Calculated properties

TlRa2TaO6 (No. 225) | HSE06, on r2SCAN's cells | HSE06 gap's slope with pressure: 72.6 meV per GPa
Cs3Au2N3 (No. 164) | HSE06, on r2SCAN+rVV10's cells | HSE06 gap's slope with pressure: 7.4 meV per GPa
Sb2TeSe2 (No. 6) | HSE06, on r2SCAN+rVV10's cells | HSE06 gap's slope with pressure: -76.9 meV per GPa
cesium selenide (Cs2Se) (No. 62) | HSE06, on r2SCAN+rVV10's cells | HSE06 gap's slope with pressure: 222.6 meV per GPa
silver iodide (AgI) (No. 216) | HSE06, on r2SCAN+rVV10's cells | HSE06 gap's slope with pressure: -5.9 meV per GPa
KLiTe (P63/mmc) | HSE06, on r2SCAN's cells | HSE06 gap's slope with pressure: 214.8 meV per GPa
Rb2NaRhF6 (Fm-3m) | HSE06, on r2SCAN+rVV10's cells | HSE06 gap's slope with pressure: 26.6 meV per GPa
cesium silver antimony chloride double perovskite (No. 225) | HSE06, on r2SCAN+rVV10's cells | HSE06 gap's slope with pressure: -82.3 meV per GPa
KIn3S4 (No. 97) | HSE06, on r2SCAN+rVV10's cells | HSE06 gap's slope with pressure: -156.0 meV per GPa
Cs2AuICl6 (No. 12) | HSE06, on r2SCAN's cells | HSE06 gap's slope with pressure: -49.3 meV per GPa
Cd2AuScTe4 (No. 166) | HSE06, on r2SCAN's cells | HSE06 gap's slope with pressure: -84.6 meV per GPa
Ag2ZnHfTe4 (No. 111) | HSE06, on r2SCAN's cells | HSE06 gap's slope with pressure: -60.2 meV per GPa
ordered RbNa0.5Li0.5Te (No. 115) | HSE06, on r2SCAN's cells | HSE06 gap's slope with pressure: 182.2 meV per GPa
K3AgBr4 (No. 221) | HSE06, on r2SCAN+rVV10's cells | HSE06 gap's slope with pressure: -25.6 meV per GPa
cesium silver antimony iodide (Cs2AgSbI6) (No. 164) | HSE06, on r2SCAN+rVV10's cells | HSE06 gap's slope with pressure: -203.1 meV per GPa
NaTl2ScBr6 (Fm-3m) | HSE06, on r2SCAN+rVV10's cells | HSE06 gap's slope with pressure: -5.0 meV per GPa
CsCu2I3 (No. 63) | HSE06, on r2SCAN's cells | HSE06 gap's slope with pressure: 43.7 meV per GPa
KAt (Pm-3m) | HSE06, on r2SCAN+rVV10's cells | HSE06 gap's slope with pressure: 100.0 meV per GPa
InPaF6 (No. 174) | HSE06, on r2SCAN's cells | HSE06 gap's slope with pressure: -365.5 meV per GPa | slope of the HSE06 band gap with the logarithm of the volume: 4.31 eV
Cs2AgTaSe4 (No. 5) | HSE06, on r2SCAN's cells | HSE06 gap's slope with pressure: -22.1 meV per GPa
Rb2LiInBr6 (No. 225) | HSE06, on r2SCAN+rVV10's cells | HSE06 gap's slope with pressure: 41.8 meV per GPa
Na2Sr2NCl3 (No. 166) | HSE06, on r2SCAN's cells | HSE06 gap's slope with pressure: 110.4 meV per GPa
NaTl2IrF6 (No. 225) | HSE06, on r2SCAN's cells | HSE06 gap's slope with pressure: 38.4 meV per GPa